{"formula": "amorphous mixed oxide of indium, gallium and zinc in the atomic proportions 1:4:1", "case": "O atom (neighbours Ga at 1.84 Å (which has 5 O), Ga at 2.09 Å (6 O), In at 2.20 Å (5 O), Ga at 2.25 Å (4 O); 2.43 Å from the defect) at an O vacancy (charge 0; the missing O was bonded to 3 Ga; nearest metals Ga at 1.5 Å, Ga at 1.7 Å, Ga at 2.3 Å, Ga at 3.1 Å and Zn at 3.1 Å)", "xc": "r²SCAN with half a core hole", "remark": "such values missed their lab check; a learned potential made the glass", "oxygen K-edge absorption threshold shift ΔE relative to the same atom in the absence of the defect [eV]": -0.21, "O K-edge XAS centroid shift vs. the same atom in the defect-free structure [eV]": -0.26}
{"formula": "amorphous mixed oxide of indium, gallium and zinc in the atomic proportions 3:2:1", "case": "O atom (of a hydroxyl; neighbours In at 2.26 Å (which has 6 O), In at 2.28 Å (7 O), In at 2.39 Å (6 O), In at 2.54 Å (6 O); H at 0.981 Å; 0.98 Å from the defect) at interstitial H (charge +1; as a hydroxyl; nearest metals In at 2.6 Å, In at 2.7 Å, In at 2.7 Å, Ga at 2.8 Å and In at 3.0 Å)", "xc": "r²SCAN with half a core hole", "remark": "such values missed their lab check; a learned potential made the glass", "oxygen K-edge absorption threshold shift ΔE relative to the same atom in the absence of the defect [eV]": 2.21, "O K-edge XAS centroid shift vs. the same atom in the defect-free structure [eV]": 1.47}